DFT results

Within DFT (PBEsol), Pt2Si in I4/mmm (in tension along [100], other stresses relaxed) (remark: the same calculation in r2SCAN missed its lab check; the crystal gives way abruptly) is found to have an ideal tensile strength (first maximum of the true stress) of 13.4 GPa.

An O atom (bonded to C) of intact adsorbed CO on clean (-111)-oriented monoclinic HfO2 surface (coverage 0.76 per nm²) was studied in r2SCAN ΔSCF on r2SCAN+rVV10 geometries (remark: its lab check passed, but had no case like this), where its initial-state component of the O 1s binding energy shift with respect to the substrate line equals 3.75 eV.